- LaMoO3 (space group Pnma), temperature: 300: r²SCAN+U four-phonon contribution to the total scattering rate of heat-carrying phonons at 300 K (BTE, r2SCAN+U) 8.1 %, Λ<sub>50</sub> (r2SCAN+U phonon BTE, 300 K) 40.6 nm
- Cu<sub>2</sub>Zn<sub>3</sub>Sb<sub>4</sub>O<sub>16</sub> (space group P1, triclinic): r²SCAN+U four-phonon contribution to the total scattering rate of heat-carrying phonons at 300 K (BTE, r2SCAN+U) 16.6 %
- ilmenite-type NiMnO3 (space group R-3), temperature: 300: r²SCAN+U four-phonon contribution to the total scattering rate of heat-carrying phonons at 300 K (BTE, r2SCAN+U) 3.2 %, Λ<sub>50</sub> (r2SCAN+U phonon BTE, 300 K) 97.6 nm
- LiNiVO4 (space group P4122), temperature: 300: r²SCAN+U four-phonon contribution to the total scattering rate of heat-carrying phonons at 300 K (BTE, r2SCAN+U) 4.1 %, Λ<sub>50</sub> (r2SCAN+U phonon BTE, 300 K) 27.7 nm
- double perovskite Ba<sub>2</sub>ScSbO<sub>6</sub>: r²SCAN+U four-phonon contribution to the total scattering rate of heat-carrying phonons at 300 K (BTE, r2SCAN+U) 6.4 %, gain in phonon thermal conductivity at 300 K with a single isotope per element (r2SCAN with a Hubbard U) 0.51 %
- BaCoO2 (space group P3121): r²SCAN+U+rVV10 four-phonon contribution to the total scattering rate of heat-carrying phonons at 300 K (BTE, r2SCAN+U) 11.7 %, Λ<sub>50</sub> (r2SCAN+U phonon BTE, 300 K) 37.5 nm, κ<sub>L</sub> enhancement in the isotopically pure crystal at 300 K (r2SCAN+U+vdW) 0.14 %
- Cu5O2(AsO4)2 (space group P-1), temperature: 300: r²SCAN+U four-phonon contribution to the total scattering rate of heat-carrying phonons at 300 K (BTE, r2SCAN+U) 18.8 %, Λ<sub>50</sub> (r2SCAN+U phonon BTE, 300 K) 15.0 nm
- Rb2VO3 (space group Cmce), temperature: 300: r²SCAN+U four-phonon contribution to the total scattering rate of heat-carrying phonons at 300 K (BTE, r2SCAN+U) 16.8 %, Λ<sub>50</sub> (r2SCAN+U phonon BTE, 300 K) 15.8 nm
- nickel sulphate (space group Cmcm, orthorhombic): r²SCAN+U+rVV10 four-phonon contribution to the total scattering rate of heat-carrying phonons at 300 K (BTE, r2SCAN+U) 6.4 %, Λ<sub>50</sub> (r2SCAN+U phonon BTE, 300 K) 31.2 nm
- Ca4Ti3O10 (space group Pbca): r²SCAN+U+rVV10 four-phonon contribution to the total scattering rate of heat-carrying phonons at 300 K (BTE, r2SCAN+U) 7.7 %, Λ<sub>50</sub> (r2SCAN+U phonon BTE, 300 K) 12.7 nm
- AuVO<sub>4</sub> (space group P-1, triclinic): r²SCAN+U four-phonon contribution to the total scattering rate of heat-carrying phonons at 300 K (BTE, r2SCAN+U) 5.4 %, proportion of r2SCAN+U κ<sub>lat</sub> remaining with grain-boundary scattering in 50 nm grains at 300 K 45.4 %
- Mn<sub>3</sub>(SeO<sub>3</sub>)<sub>4</sub> (space group P2<sub>1</sub>/c, monoclinic), temperature: 300: r²SCAN+U four-phonon contribution to the total scattering rate of heat-carrying phonons at 300 K (BTE, r2SCAN+U) 12.0 %, Λ<sub>50</sub> (r2SCAN+U phonon BTE, 300 K) 18.6 nm
- olivine dimagnesium silicate: r²SCAN+U four-phonon contribution to the total scattering rate of heat-carrying phonons at 300 K (BTE, r2SCAN+U) 4.0 %
- Fe4Cu3NdO12 (space group Im-3): r²SCAN+U four-phonon contribution to the total scattering rate of heat-carrying phonons at 300 K (BTE, r2SCAN+U) 3.4 %
- BaGa<sub>2</sub>O(PO<sub>4</sub>)<sub>2</sub> (space group C2, monoclinic): r²SCAN+U four-phonon contribution to the total scattering rate of heat-carrying phonons at 300 K (BTE, r2SCAN+U) 8.5 %
- HfVCl<sub>6</sub> (space group P-31c, trigonal): r²SCAN+U+rVV10 four-phonon contribution to the total scattering rate of heat-carrying phonons at 300 K (BTE, r2SCAN+U) 11.0 %, Λ<sub>50</sub> (r2SCAN+U phonon BTE, 300 K) 21.5 nm
- Ni<sub>2</sub>Mn<sub>3</sub>O<sub>8</sub> (space group C2/m, monoclinic): r²SCAN+U+rVV10 four-phonon contribution to the total scattering rate of heat-carrying phonons at 300 K (BTE, r2SCAN+U) 3.0 %, Λ<sub>50</sub> (r2SCAN+U phonon BTE, 300 K) 120.6 nm
- β′-MoO3 (space group P21/c): r²SCAN+U four-phonon contribution to the total scattering rate of heat-carrying phonons at 300 K (BTE, r2SCAN+U) 9.8 %, gain in phonon thermal conductivity at 300 K with a single isotope per element (r2SCAN with a Hubbard U) 0.6 %
- MgNiGe<sub>2</sub>O<sub>6</sub> (space group R3, rhombohedral), temperature: 300, grain: 50: r²SCAN+U four-phonon contribution to the total scattering rate of heat-carrying phonons at 300 K (BTE, r2SCAN+U) 2.7 %, Λ<sub>50</sub> (r2SCAN+U phonon BTE, 300 K) 77.1 nm, proportion of r2SCAN+U κ<sub>lat</sub> remaining with grain-boundary scattering in 50 nm grains at 300 K 41.9 %
- Al2Si2O7 (space group C2/c): r²SCAN+U four-phonon contribution to the total scattering rate of heat-carrying phonons at 300 K (BTE, r2SCAN+U) 7.7 %, gain in phonon thermal conductivity at 300 K with a single isotope per element (r2SCAN with a Hubbard U) 0.3 %
- Nd2MnPdO6 (space group P21/c), temperature: 300: r²SCAN+U four-phonon contribution to the total scattering rate of heat-carrying phonons at 300 K (BTE, r2SCAN+U) 4.0 %, Λ<sub>50</sub> (r2SCAN+U phonon BTE, 300 K) 35.0 nm
- SrSCl (space group Immm, orthorhombic): r²SCAN+U four-phonon contribution to the total scattering rate of heat-carrying phonons at 300 K (BTE, r2SCAN+U) 12.6 %
- MgFeVMo<sub>3</sub>O<sub>14</sub> (space group P1, triclinic), temperature: 300, grain: 50: r²SCAN+U four-phonon contribution to the total scattering rate of heat-carrying phonons at 300 K (BTE, r2SCAN+U) 39.5 %, Λ<sub>50</sub> (r2SCAN+U phonon BTE, 300 K) 1.0 nm, proportion of r2SCAN+U κ<sub>lat</sub> remaining with grain-boundary scattering in 50 nm grains at 300 K 96 %
- LTT La<sub>2</sub>CoO<sub>4</sub>, temperature: 300: r²SCAN+U four-phonon contribution to the total scattering rate of heat-carrying phonons at 300 K (BTE, r2SCAN+U) 9.7 %, Λ<sub>50</sub> (r2SCAN+U phonon BTE, 300 K) 8.0 nm, gain in phonon thermal conductivity at 300 K with a single isotope per element (r2SCAN with a Hubbard U) 0.19 %